Calculated properties

PBEsol on HSE06 geometries predicts that a Na-for-Mg substitution next to a Mg vacancy in MgO (charge 0, spin 3/2, about Cs symmetry, nucleus: Na with 6 O at 2.21 to 2.25 Å, part of the defect, 2.25 Å from the atom with the most spin) has a quadrupole coupling eQVzz/h of ²³Na of -1.08 MHz and a net spin on the atom (in its Voronoi cell) of -0.002 electrons. PBEsol on HSE06 geometries gives an Ag-for-Zn substitution next to a Na-for-Zn substitution in ZnO (charge -1, spin 1/2, about Cs symmetry, nucleus: Na with 4 O at 2.17 to 2.25 Å, part of the defect, 2.96 Å from the atom with the most spin) (remark: sensitive to the k-mesh) a quadrupole coupling eQVzz/h of ²³Na of 1.37 MHz and a net spin on the atom (in its Voronoi cell) of 0.004 electrons.